Relaxed structures from a DFT study of Ta on Si's site at the C core of the basal 90° Shockley partial in SiC (P63mc)

They can include metastable forms and reference structures, such as a clean host or a free molecule. Learned potentials proposed many of the starting structures, and made any amorphous part.

The defect in the dipole's cell (C448Si447Ta, charge -1), relaxed in r2SCAN:
896
Lattice="19.5527 -20.1928 -1.5565 17.7566 20.1928 1.5522 0 0 12.3107" pbc="T T T"
C 17.574 -17.965 -0.024
Si 19.366 -17.342 -0.022
C 19.451 -15.448 -0.02
Si 15.937 -14.798 -0.018
Si 21.24 -14.821 -0.02
C 15.969 -12.909 -0.015
C 21.281 -12.917 -0.018
Si 14.205 -12.28 -0.014
Si 19.511 -12.287 -0.016
Si 24.849 -12.303 -0.019
C 14.207 -10.41 -0.012
C 19.521 -10.395 -0.013
C 24.864 -10.391 -0.014
Si 12.431 -9.799 -0.013
Si 17.743 -9.767 -0.011
Si 23.083 -9.751 -0.013
Si 28.432 -9.758 -0.014
C 12.42 -7.932 -0.018
C 17.724 -7.876 -0.008
C 23.077 -7.841 -0.009
C 28.443 -7.828 -0.009
Si 8.886 -7.344 -0.026
Si 14.177 -7.293 -0.01
Si 19.491 -7.241 -0.008
Si 24.859 -7.195 -0.008
Si 30.236 -7.205 -0.018
C 8.895 -5.493 -0.049
C 14.143 -5.422 -0.006
C 19.441 -5.351 -0.005
C 24.831 -5.283 -0.003
C 30.263 -5.288 -0.023
Si 10.661 -4.902 -0.016
Si 5.42 -4.792 -0.026
Si 15.881 -4.753 -0.003
Si 21.204 -4.705 -0.007
Si 32.084 -4.69 -0.016
Si 26.62 -4.616 0.03
C 10.686 -3.084 -0.012
C 5.5 -2.912 -0.028
C 15.786 -2.863 0.004
C 21.09 -2.81 -0.008
C 32.165 -2.784 -0.023
Si 13.997 -2.261 0.01
Si 3.79 -2.225 -0.017
Si 19.269 -2.198 -0.001
Si 24.642 -2.114 0.013
Si 30.376 -2.108 -0.033
C 13.782 -0.375 0.028
C 3.958 -0.329 -0.014
C 19.058 -0.313 0.003
C 36.005 -0.303 -0.018
C 26.565 -2.683 0.09
Si 11.943 0.187 0.079
Si 27.167 0.537 0.37
Ta 8.94 0.154 1.304
C 8.137 -2.94 1.418
Si 25.077 0.536 1.404
C 20.225 -17.976 1.519
Si 22.035 -17.359 1.52
C 22.114 -15.46 1.52
C 16.803 -15.434 1.519
Si 18.581 -14.808 1.518
Si 23.914 -14.843 1.519
C 13.324 -12.887 1.526
C 18.622 -12.912 1.522
C 23.95 -12.93 1.521
Si 16.856 -12.284 1.523
Si 22.176 -12.291 1.522
C 11.549 -10.417 1.528
C 16.861 -10.402 1.526
C 22.19 -10.39 1.525
C 27.539 -10.402 1.525
Si 9.773 -9.809 1.525
Si 15.086 -9.782 1.528
Si 20.408 -9.76 1.527
Si 25.76 -9.749 1.525
C 9.769 -7.947 1.515
C 15.068 -7.902 1.53
C 20.393 -7.861 1.53
C 25.763 -7.827 1.529
Si 11.539 -7.341 1.527
Si 16.826 -7.259 1.532
Si 22.168 -7.223 1.53
Si 27.55 -7.185 1.534
C 11.528 -5.493 1.53
C 6.282 -5.428 1.509
C 16.778 -5.376 1.536
C 22.121 -5.329 1.533
C 27.559 -5.265 1.546
Si 8.059 -4.826 1.475
Si 13.257 -4.804 1.534
Si 18.529 -4.727 1.535
Si 23.893 -4.673 1.534
Si 29.387 -4.655 1.53
C 2.899 -2.858 1.525
C 13.196 -2.926 1.544
C 18.417 -2.834 1.538
C 23.777 -2.78 1.536
C 29.455 -2.759 1.529
Si 6.422 -2.256 1.48
Si 11.424 -2.344 1.53
Si 16.611 -2.22 1.547
Si 21.939 -2.174 1.535
Si 33.119 -2.174 1.519
C 6.63 -0.409 1.462
C 1.337 -0.312 1.534
C 21.693 -0.292 1.533
C 33.358 -0.282 1.493
Si 3.148 0.307 1.534
Si 19.891 0.328 1.545
Si 35.16 0.336 1.513
Si 29.924 0.393 1.519
C 3.341 2.202 1.532
C 8.855 2.213 1.501
C 19.721 2.221 1.546
Si 10.718 2.732 1.544
Si 5.167 2.808 1.526
Si 21.464 2.866 1.542
Si 31.855 2.892 1.537
C 5.238 4.712 1.53
C 10.667 4.651 1.543
C 16.059 4.707 1.547
C 21.392 4.751 1.546
C 31.918 4.777 1.538
Si 7.045 5.321 1.523
Si 12.454 5.303 1.547
Si 17.829 5.352 1.546
Si 28.423 5.455 1.546
C 7.072 7.241 1.533
C 12.437 7.221 1.545
C 17.794 7.25 1.544
C 23.116 7.284 1.548
C 28.423 7.318 1.542
Si 10.65 7.853 1.542
Si 16.008 7.866 1.545
Si 21.34 7.891 1.545
Si 26.649 7.915 1.548
C 10.657 9.774 1.543
C 16.006 9.763 1.544
C 21.33 9.769 1.543
C 26.643 9.774 1.54
Si 14.229 10.4 1.544
Si 19.56 10.4 1.542
Si 24.869 10.388 1.54
C 14.254 12.308 1.544
C 19.577 12.291 1.54
C 24.87 12.255 1.534
Si 16.044 12.93 1.543
Si 21.354 12.909 1.537
C 16.1 14.825 1.542
C 21.398 14.789 1.535
Si 17.898 15.453 1.54
C 18.008 17.349 1.541
Si 16.259 17.995 1.541
Si 27.662 -2.093 1.605
C 11.148 -0.511 1.553
C 16.389 -0.335 1.564
Si 14.55 0.269 1.589
C 14.368 2.167 1.561
C 30.08 2.286 1.554
C 24.907 2.387 1.552
Si 16.139 2.813 1.553
Si 26.659 2.991 1.601
C 26.661 4.845 1.573
Si 23.143 5.405 1.552
C 28.154 -0.24 1.735
Si 8.889 -7.335 3.048
C 8.897 -5.477 3.032
C 5.54 -2.892 3.041
Si 8.945 -2.398 3.024
Si 24.683 -2.118 3.044
C 8.918 -0.597 3.025
C 24.409 -0.236 3.001
C 30.818 -0.25 3.009
Si 5.858 0.254 3.031
Si 32.562 0.359 3.044
Si 7.901 2.773 3.045
C 17.569 -17.964 3.055
Si 19.362 -17.339 3.055
C 19.447 -15.446 3.057
Si 15.947 -14.784 3.06
Si 21.236 -14.819 3.056
C 15.976 -12.901 3.063
C 21.279 -12.916 3.06
Si 14.207 -12.282 3.066
Si 19.509 -12.287 3.061
Si 24.85 -12.301 3.06
C 14.209 -10.412 3.068
C 19.52 -10.395 3.065
C 24.865 -10.39 3.064
Si 12.434 -9.803 3.067
Si 17.742 -9.768 3.067
Si 23.083 -9.751 3.065
Si 28.433 -9.756 3.067
C 12.424 -7.94 3.065
C 17.722 -7.877 3.07
C 23.077 -7.841 3.068
C 28.443 -7.827 3.074
Si 14.178 -7.292 3.069
Si 19.49 -7.241 3.07
Si 24.859 -7.196 3.068
Si 30.237 -7.205 3.075
C 14.143 -5.42 3.074
C 19.438 -5.353 3.073
C 24.834 -5.286 3.069
C 30.265 -5.288 3.081
Si 10.658 -4.872 3.064
Si 5.437 -4.779 3.05
Si 15.878 -4.75 3.076
Si 21.201 -4.707 3.072
Si 32.091 -4.697 3.069
Si 26.623 -4.619 3.075
C 10.666 -3.023 3.084
C 15.777 -2.859 3.085
C 21.083 -2.815 3.073
C 32.184 -2.803 3.071
C 26.573 -2.687 3.077
Si 13.98 -2.257 3.092
Si 3.817 -2.224 3.055
Si 19.264 -2.199 3.078
Si 30.414 -2.112 3.065
C 13.682 -0.379 3.145
C 4.014 -0.33 3.064
C 19.045 -0.315 3.076
C 35.998 -0.301 3.063
Si 0.503 0.324 3.076
Si 17.24 0.307 3.09
Si 22.552 0.361 3.051
C 11.628 2.091 3.102
C 6.061 2.162 3.055
C 17.064 2.201 3.087
C 22.351 2.248 3.083
C 32.707 2.253 3.069
C 27.523 2.375 3.146
Si 13.427 2.757 3.099
Si 18.817 2.842 3.082
Si 24.067 2.93 3.101
Si 34.482 2.87 3.066
Si 29.273 2.997 3.089
C 7.935 4.682 3.063
C 13.362 4.667 3.088
C 18.735 4.73 3.083
C 24.027 4.801 3.101
C 29.297 4.848 3.08
Si 9.748 5.284 3.081
Si 15.144 5.325 3.086
Si 20.495 5.375 3.084
Si 25.779 5.445 3.106
Si 31.067 5.433 3.077
C 9.754 7.214 3.082
C 15.116 7.233 3.084
C 20.46 7.264 3.083
C 25.767 7.31 3.091
Si 7.974 7.869 3.077
Si 13.328 7.856 3.084
Si 18.68 7.879 3.082
Si 23.992 7.907 3.086
Si 29.308 7.915 3.081
C 13.331 9.766 3.083
C 18.673 9.768 3.081
C 23.985 9.773 3.079
Si 11.553 10.419 3.082
Si 16.899 10.4 3.081
Si 22.216 10.401 3.079
C 11.57 12.344 3.084
C 16.923 12.299 3.081
C 22.228 12.284 3.075
Si 18.706 12.924 3.079
Si 24.004 12.89 3.071
Si 13.369 12.951 3.082
C 18.762 14.814 3.078
C 13.415 14.851 3.08
Si 20.551 15.441 3.074
Si 15.227 15.468 3.08
C 15.33 17.366 3.079
Si 18.92 17.985 3.081
Si 11.737 0.164 3.17
Si 27.873 0.563 3.441
Si 8.417 0.236 4.499
Si 29.967 0.538 4.467
C 20.224 -17.975 4.59
Si 22.031 -17.355 4.591
C 22.111 -15.458 4.593
C 16.8 -15.436 4.598
Si 18.579 -14.809 4.597
Si 23.911 -14.842 4.592
C 13.321 -12.895 4.605
C 18.62 -12.912 4.6
C 23.948 -12.929 4.596
Si 16.855 -12.283 4.603
Si 22.175 -12.29 4.598
C 11.55 -10.418 4.606
C 16.861 -10.401 4.606
C 22.19 -10.389 4.603
C 27.539 -10.401 4.603
Si 9.774 -9.811 4.6
Si 15.085 -9.78 4.607
Si 20.408 -9.759 4.604
Si 25.76 -9.747 4.603
C 9.771 -7.951 4.588
C 15.067 -7.899 4.609
C 20.395 -7.859 4.608
C 25.762 -7.824 4.608
Si 11.538 -7.34 4.601
Si 16.826 -7.259 4.61
Si 22.171 -7.22 4.607
Si 27.546 -7.175 4.613
C 6.269 -5.451 4.589
C 11.527 -5.487 4.605
C 16.778 -5.375 4.614
C 22.128 -5.323 4.609
C 27.536 -5.241 4.624
Si 8.04 -4.872 4.578
Si 13.26 -4.808 4.616
Si 18.529 -4.727 4.613
Si 23.905 -4.666 4.607
Si 29.341 -4.604 4.606
C 8.091 -3.023 4.551
C 2.908 -2.854 4.596
C 13.205 -2.929 4.635
C 18.416 -2.835 4.617
C 23.811 -2.764 4.599
C 29.338 -2.63 4.601
Si 6.419 -2.277 4.589
Si 16.613 -2.22 4.622
Si 21.951 -2.171 4.604
Si 33.13 -2.175 4.601
C 6.625 -0.378 4.636
C 1.37 -0.312 4.614
C 16.402 -0.335 4.628
C 21.693 -0.292 4.581
C 33.358 -0.283 4.598
Si 3.203 0.303 4.623
Si 14.58 0.276 4.641
Si 19.889 0.328 4.604
Si 35.157 0.337 4.604
Si 25.116 0.388 4.6
C 8.785 2.114 4.568
C 3.362 2.197 4.617
C 14.386 2.172 4.631
C 19.716 2.22 4.62
C 24.954 2.285 4.633
C 30.137 2.388 4.617
Si 10.672 2.68 4.625
Si 5.195 2.788 4.615
Si 16.149 2.818 4.626
Si 21.457 2.866 4.619
Si 31.888 2.934 4.611
C 10.65 4.622 4.624
C 5.247 4.699 4.615
C 16.065 4.71 4.624
C 21.389 4.752 4.622
C 26.659 4.832 4.648
C 31.937 4.806 4.613
Si 7.051 5.319 4.611
Si 12.445 5.291 4.624
Si 17.833 5.354 4.622
Si 23.136 5.418 4.627
Si 28.423 5.445 4.629
C 7.073 7.241 4.616
C 12.432 7.215 4.623
C 17.796 7.251 4.621
C 23.112 7.292 4.624
C 28.424 7.312 4.623
Si 10.65 7.856 4.62
Si 16.01 7.868 4.621
Si 21.338 7.895 4.621
Si 26.649 7.914 4.626
C 10.657 9.776 4.621
C 16.007 9.765 4.62
C 21.329 9.772 4.617
C 26.643 9.772 4.617
Si 14.23 10.404 4.62
Si 19.56 10.403 4.618
Si 24.87 10.39 4.616
C 14.254 12.312 4.62
C 19.58 12.295 4.617
C 24.873 12.26 4.61
Si 16.045 12.932 4.619
Si 21.358 12.914 4.614
C 16.101 14.826 4.618
C 21.409 14.798 4.61
Si 17.899 15.455 4.616
C 18.008 17.352 4.618
Si 16.258 17.996 4.618
Si 11.435 -2.388 4.657
Si 27.38 -2.063 4.672
Si 26.665 2.972 4.674
C 26.892 -0.232 4.798
C 11.023 -0.561 4.894
C 9.503 -0.553 5.706
Si 8.989 -2.388 6.036
C 17.572 -17.965 6.128
Si 19.362 -17.34 6.128
C 19.448 -15.446 6.133
Si 15.936 -14.798 6.138
Si 21.236 -14.818 6.132
C 15.969 -12.909 6.14
C 21.279 -12.915 6.136
Si 14.205 -12.28 6.142
Si 19.509 -12.286 6.139
Si 24.849 -12.301 6.135
C 14.207 -10.41 6.144
C 19.52 -10.395 6.142
C 24.864 -10.39 6.141
Si 12.432 -9.8 6.146
Si 17.743 -9.767 6.144
Si 23.083 -9.751 6.142
Si 28.434 -9.756 6.142
C 12.42 -7.932 6.146
C 17.724 -7.875 6.147
C 23.077 -7.84 6.146
C 28.444 -7.827 6.147
Si 8.89 -7.359 6.128
Si 14.177 -7.29 6.15
Si 19.491 -7.24 6.147
Si 24.859 -7.194 6.147
Si 30.237 -7.204 6.138
C 8.901 -5.517 6.11
C 19.441 -5.351 6.15
C 30.263 -5.287 6.132
Si 5.422 -4.801 6.125
Si 21.204 -4.705 6.148
Si 32.084 -4.69 6.139
C 5.507 -2.915 6.115
C 21.09 -2.81 6.146
C 32.164 -2.784 6.131
Si 3.804 -2.23 6.143
Si 30.376 -2.108 6.121
C 24.232 -0.26 6.104
C 36.011 -0.303 6.133
C 30.639 -0.217 6.073
Si 0.503 0.324 6.142
Si 22.487 0.352 6.131
Si 32.493 0.37 6.115
C 32.693 2.255 6.147
Si 7.947 2.743 6.134
Si 34.476 2.867 6.147
C 7.949 4.664 6.148
Si 23.997 12.876 6.148
Si 20.554 15.443 6.149
C 14.141 -5.416 6.158
C 24.831 -5.283 6.152
Si 10.656 -4.901 6.152
Si 15.882 -4.752 6.156
Si 26.62 -4.616 6.186
C 10.668 -3.074 6.178
C 15.787 -2.862 6.166
C 26.565 -2.682 6.245
Si 14.001 -2.259 6.174
Si 19.269 -2.198 6.152
Si 24.642 -2.114 6.167
C 13.795 -0.372 6.197
C 4.055 -0.337 6.192
C 19.057 -0.313 6.155
Si 5.931 0.249 6.229
Si 17.239 0.308 6.168
C 11.685 2.116 6.164
C 6.091 2.152 6.174
C 17.063 2.202 6.167
C 22.342 2.247 6.153
C 27.511 2.353 6.225
Si 13.458 2.787 6.165
Si 18.818 2.84 6.162
Si 24.061 2.935 6.155
Si 29.265 2.945 6.172
C 13.377 4.685 6.164
C 18.736 4.729 6.162
C 24.024 4.803 6.159
C 29.29 4.817 6.166
Si 9.755 5.286 6.158
Si 15.154 5.335 6.162
Si 20.496 5.374 6.161
Si 25.779 5.442 6.18
Si 31.061 5.421 6.155
C 9.755 7.216 6.159
C 15.121 7.239 6.16
C 20.461 7.264 6.16
C 25.767 7.308 6.167
Si 7.975 7.872 6.155
Si 13.331 7.858 6.159
Si 18.681 7.88 6.16
Si 23.992 7.906 6.162
Si 29.309 7.915 6.159
C 13.333 9.765 6.159
C 18.673 9.768 6.157
C 23.984 9.772 6.156
Si 11.556 10.415 6.16
Si 16.899 10.4 6.158
Si 22.213 10.397 6.156
C 11.576 12.334 6.162
C 16.923 12.3 6.157
C 22.223 12.276 6.153
Si 13.372 12.948 6.161
Si 18.707 12.924 6.155
C 13.421 14.848 6.162
C 18.764 14.814 6.153
Si 15.23 15.467 6.158
C 15.337 17.364 6.158
Si 18.927 17.985 6.155
Si 11.996 0.216 6.255
Si 27.167 0.537 6.525
Si 9.444 0.203 7.444
Si 8.038 -4.881 7.628
C 8.077 -3.038 7.554
C 33.356 -0.282 7.644
Si 25.076 0.535 7.56
C 8.969 2.104 7.611
C 20.217 -17.976 7.667
Si 22.023 -17.353 7.666
C 22.108 -15.456 7.67
C 16.803 -15.434 7.675
Si 18.581 -14.808 7.673
Si 23.908 -14.838 7.666
C 13.325 -12.888 7.681
C 18.621 -12.912 7.677
C 23.947 -12.927 7.673
Si 16.856 -12.284 7.678
Si 22.174 -12.289 7.676
C 11.55 -10.42 7.684
C 16.861 -10.402 7.682
C 22.189 -10.389 7.68
C 27.539 -10.401 7.68
Si 9.774 -9.813 7.682
Si 15.086 -9.782 7.683
Si 20.408 -9.76 7.682
Si 25.76 -9.749 7.68
C 9.771 -7.952 7.673
C 15.07 -7.902 7.685
C 20.393 -7.86 7.685
C 25.763 -7.827 7.685
Si 11.536 -7.334 7.689
Si 16.828 -7.26 7.687
Si 22.168 -7.223 7.685
Si 27.55 -7.185 7.69
C 6.261 -5.456 7.666
C 11.52 -5.478 7.698
C 16.782 -5.376 7.692
C 22.122 -5.328 7.688
C 27.559 -5.265 7.701
Si 13.251 -4.795 7.696
Si 18.532 -4.727 7.69
Si 23.894 -4.673 7.689
Si 29.387 -4.655 7.685
C 2.892 -2.866 7.674
C 13.184 -2.906 7.713
C 18.423 -2.835 7.693
C 23.778 -2.78 7.691
C 29.455 -2.758 7.684
Si 6.382 -2.355 7.668
Si 11.411 -2.318 7.709
Si 16.621 -2.219 7.703
Si 21.94 -2.173 7.69
Si 33.119 -2.174 7.673
C 1.338 -0.313 7.681
C 16.404 -0.334 7.719
C 21.693 -0.292 7.687
Si 3.147 0.307 7.688
Si 14.582 0.28 7.748
Si 19.892 0.328 7.698
Si 35.156 0.336 7.661
Si 29.924 0.393 7.674
C 3.342 2.202 7.686
C 14.38 2.175 7.717
C 19.721 2.221 7.701
C 30.079 2.286 7.709
C 24.907 2.387 7.707
Si 5.172 2.804 7.684
Si 10.753 2.756 7.696
Si 16.148 2.819 7.708
Si 21.464 2.866 7.697
Si 31.855 2.891 7.692
C 5.239 4.708 7.685
C 10.685 4.663 7.699
C 16.064 4.712 7.703
C 21.392 4.751 7.701
C 26.661 4.845 7.728
C 31.918 4.776 7.693
Si 7.048 5.319 7.677
Si 12.465 5.314 7.703
Si 17.833 5.355 7.701
Si 23.143 5.405 7.706
Si 28.423 5.455 7.701
C 7.072 7.242 7.689
C 12.441 7.228 7.7
C 17.796 7.252 7.699
C 23.116 7.284 7.702
C 28.424 7.318 7.697
Si 10.652 7.855 7.699
Si 16.01 7.869 7.7
Si 21.34 7.89 7.699
Si 26.649 7.914 7.704
C 10.658 9.775 7.699
C 16.007 9.765 7.698
C 21.33 9.768 7.695
C 26.644 9.773 7.695
Si 14.23 10.402 7.699
Si 19.559 10.4 7.696
Si 24.868 10.385 7.694
C 14.254 12.309 7.699
C 19.576 12.291 7.694
C 24.869 12.251 7.688
Si 16.044 12.93 7.697
Si 21.353 12.906 7.691
C 16.101 14.825 7.696
C 21.398 14.788 7.688
Si 17.899 15.453 7.693
C 18.01 17.349 7.691
Si 16.261 17.995 7.693
Si 27.662 -2.093 7.761
C 11.197 -0.426 7.798
Si 26.658 2.991 7.756
C 6.745 -0.516 7.863
C 28.154 -0.24 7.89
C 8.252 -0.528 8.626
Si 8.809 -2.351 9.098
Si 7.932 2.721 9.149
C 17.569 -17.965 9.21
Si 19.36 -17.341 9.209
C 19.447 -15.447 9.212
Si 15.947 -14.785 9.216
Si 21.236 -14.818 9.211
C 15.976 -12.901 9.219
C 21.279 -12.916 9.215
Si 14.208 -12.282 9.221
Si 19.509 -12.287 9.217
Si 24.849 -12.303 9.212
C 14.209 -10.412 9.223
C 19.52 -10.395 9.221
C 24.865 -10.391 9.218
Si 12.434 -9.803 9.222
Si 17.742 -9.769 9.222
Si 23.083 -9.752 9.22
Si 28.433 -9.757 9.222
C 12.425 -7.939 9.22
C 17.724 -7.877 9.225
C 23.077 -7.841 9.223
C 28.443 -7.827 9.23
Si 8.887 -7.345 9.206
Si 14.179 -7.292 9.222
Si 19.491 -7.241 9.225
Si 24.86 -7.196 9.224
Si 30.237 -7.205 9.23
C 8.884 -5.492 9.187
C 14.146 -5.419 9.225
C 19.44 -5.353 9.229
C 24.834 -5.286 9.225
C 30.265 -5.288 9.237
Si 5.413 -4.814 9.213
Si 10.623 -4.84 9.215
Si 15.883 -4.751 9.231
Si 21.202 -4.707 9.227
Si 32.091 -4.697 9.225
Si 26.623 -4.619 9.23
C 10.578 -2.952 9.227
C 5.493 -2.937 9.211
C 15.788 -2.86 9.238
C 21.085 -2.815 9.228
C 32.184 -2.803 9.226
C 26.573 -2.687 9.232
Si 3.785 -2.242 9.214
Si 19.268 -2.199 9.233
Si 24.683 -2.118 9.2
Si 30.414 -2.112 9.22
C 3.957 -0.343 9.227
C 19.05 -0.315 9.232
C 30.818 -0.25 9.164
C 35.987 -0.302 9.21
C 24.409 -0.236 9.157
Si 0.484 0.324 9.218
Si 17.249 0.309 9.248
Si 22.551 0.361 9.206
Si 32.562 0.359 9.198
C 6.053 2.141 9.204
C 17.066 2.203 9.245
C 22.35 2.248 9.238
C 32.706 2.253 9.224
Si 18.819 2.843 9.239
Si 34.481 2.869 9.221
Si 29.273 2.996 9.245
C 7.944 4.65 9.194
C 13.373 4.68 9.244
C 18.737 4.731 9.239
C 29.297 4.847 9.235
Si 9.751 5.279 9.232
Si 15.151 5.332 9.243
Si 20.496 5.375 9.239
Si 31.068 5.432 9.233
C 9.753 7.212 9.236
C 15.119 7.238 9.239
C 20.461 7.264 9.238
C 25.767 7.31 9.246
Si 7.974 7.87 9.229
Si 13.33 7.858 9.241
Si 18.681 7.879 9.237
Si 23.992 7.905 9.241
Si 29.309 7.913 9.237
C 13.331 9.767 9.239
C 18.672 9.766 9.235
C 23.983 9.77 9.234
Si 11.553 10.419 9.238
Si 16.899 10.399 9.237
Si 22.212 10.394 9.234
C 11.57 12.345 9.24
C 16.921 12.298 9.236
C 22.219 12.272 9.231
Si 18.704 12.921 9.233
Si 23.994 12.871 9.226
Si 13.369 12.951 9.237
C 18.758 14.81 9.232
C 13.415 14.851 9.235
Si 20.546 15.433 9.227
Si 15.226 15.467 9.234
C 15.33 17.365 9.23
Si 18.915 17.982 9.23
Si 13.999 -2.254 9.251
C 13.735 -0.372 9.305
Si 5.758 0.243 9.25
C 11.663 2.113 9.266
C 27.523 2.375 9.302
Si 13.448 2.777 9.26
Si 24.066 2.93 9.257
C 24.027 4.801 9.256
Si 25.779 5.444 9.262
Si 11.864 0.202 9.372
Si 27.873 0.563 9.596
Si 8.324 0.185 10.437
Si 29.968 0.538 10.623
C 20.222 -17.977 10.747
Si 22.028 -17.355 10.746
C 22.112 -15.458 10.748
Si 23.911 -14.84 10.744
C 9.769 -7.947 10.748
Si 11.535 -7.333 10.748
C 6.255 -5.466 10.749
C 11.521 -5.475 10.741
Si 8.018 -4.875 10.718
C 8.04 -3.03 10.666
Si 6.371 -2.295 10.749
C 21.694 -0.292 10.738
C 8.771 2.078 10.692
Si 7.049 5.309 10.745
C 16.801 -15.437 10.754
Si 18.581 -14.81 10.754
C 13.321 -12.894 10.76
C 18.622 -12.914 10.756
C 23.949 -12.928 10.75
Si 16.856 -12.284 10.759
Si 22.175 -12.29 10.754
C 11.549 -10.418 10.76
C 16.861 -10.402 10.761
C 22.19 -10.39 10.758
C 27.538 -10.404 10.757
Si 9.773 -9.809 10.758
Si 15.086 -9.781 10.761
Si 20.409 -9.759 10.76
Si 25.76 -9.749 10.758
C 15.069 -7.9 10.762
C 20.395 -7.859 10.763
C 25.762 -7.825 10.763
Si 16.828 -7.26 10.764
Si 22.171 -7.22 10.763
Si 27.546 -7.176 10.768
C 16.78 -5.376 10.768
C 22.128 -5.323 10.765
C 27.536 -5.242 10.78
Si 13.26 -4.81 10.764
Si 18.531 -4.727 10.768
Si 23.905 -4.667 10.763
Si 29.341 -4.604 10.762
C 2.889 -2.864 10.755
C 13.207 -2.937 10.771
C 18.421 -2.835 10.772
C 23.812 -2.764 10.755
C 29.338 -2.63 10.757
Si 11.442 -2.379 10.781
Si 16.62 -2.219 10.779
Si 21.952 -2.171 10.76
Si 33.13 -2.175 10.756
Si 27.38 -2.063 10.827
C 6.556 -0.4 10.786
C 1.323 -0.313 10.758
C 16.417 -0.334 10.787
C 33.357 -0.283 10.754
Si 3.126 0.307 10.765
Si 14.602 0.279 10.812
Si 19.891 0.328 10.762
Si 35.156 0.336 10.759
Si 25.116 0.387 10.755
C 3.34 2.201 10.757
C 14.391 2.175 10.794
C 19.716 2.22 10.776
C 24.954 2.285 10.788
C 30.138 2.388 10.773
Si 10.668 2.67 10.776
Si 5.171 2.804 10.751
Si 16.152 2.82 10.786
Si 21.457 2.866 10.775
Si 31.889 2.934 10.767
Si 26.665 2.972 10.83
C 10.643 4.615 10.777
C 5.239 4.708 10.756
C 16.066 4.712 10.781
C 21.389 4.752 10.778
C 26.659 4.831 10.803
C 31.938 4.805 10.769
Si 12.442 5.288 10.78
Si 17.834 5.355 10.779
Si 23.136 5.418 10.783
Si 28.423 5.444 10.785
C 7.073 7.235 10.762
C 12.431 7.213 10.777
C 17.797 7.252 10.777
C 23.112 7.291 10.78
C 28.423 7.31 10.778
Si 10.648 7.853 10.775
Si 16.01 7.868 10.778
Si 21.337 7.892 10.777
Si 26.649 7.913 10.783
C 10.657 9.774 10.776
C 16.007 9.764 10.776
C 21.327 9.768 10.774
C 26.644 9.771 10.774
Si 14.229 10.403 10.777
Si 19.557 10.399 10.775
Si 24.869 10.385 10.772
C 14.253 12.311 10.776
C 19.573 12.288 10.772
C 24.869 12.253 10.766
Si 16.043 12.93 10.775
Si 21.349 12.902 10.77
C 16.098 14.825 10.773
C 21.391 14.781 10.767
Si 17.896 15.453 10.771
C 18.003 17.35 10.769
Si 16.253 17.995 10.77
C 11.066 -0.557 10.949
C 26.892 -0.232 10.953
C 9.527 -0.65 11.502
Si 9.017 -2.391 12.095
C 30.64 -0.217 12.23
Si 7.886 2.747 12.25
C 24.232 -0.26 12.26
Si 0.493 0.323 12.303
Si 5.789 0.264 12.313
Si 17.24 0.307 12.33
Si 22.488 0.351 12.287
Si 32.495 0.369 12.272
C 11.655 2.103 12.323
C 6.037 2.168 12.293
C 17.063 2.201 12.326
C 22.342 2.247 12.309
C 32.695 2.254 12.304
Si 13.44 2.775 12.324
Si 18.818 2.839 12.319
Si 24.061 2.935 12.311
Si 29.265 2.945 12.327
Si 34.478 2.866 12.304
C 7.934 4.665 12.285
C 13.369 4.677 12.319
C 18.736 4.729 12.318
C 24.024 4.803 12.315
C 29.29 4.816 12.321
Si 9.746 5.278 12.309
Si 15.148 5.33 12.317
Si 20.495 5.374 12.318
Si 25.779 5.442 12.336
Si 31.061 5.421 12.311
C 9.752 7.211 12.313
C 15.118 7.236 12.316
C 20.461 7.263 12.317
C 25.767 7.308 12.323
Si 7.973 7.867 12.306
Si 13.329 7.854 12.315
Si 18.68 7.878 12.317
Si 23.992 7.905 12.319
Si 29.308 7.915 12.314
C 13.332 9.763 12.315
C 18.672 9.766 12.315
C 23.984 9.771 12.313
Si 11.555 10.414 12.315
Si 16.898 10.399 12.315
Si 22.211 10.393 12.312
C 11.576 12.333 12.317
C 16.921 12.298 12.314
C 22.218 12.27 12.309
Si 13.372 12.948 12.317
Si 18.703 12.921 12.312
Si 23.992 12.868 12.306
C 13.42 14.848 12.318
C 18.757 14.811 12.31
Si 20.545 15.435 12.307
Si 15.229 15.466 12.314
C 15.336 17.364 12.313
Si 18.911 17.983 12.31
C 27.511 2.353 12.381
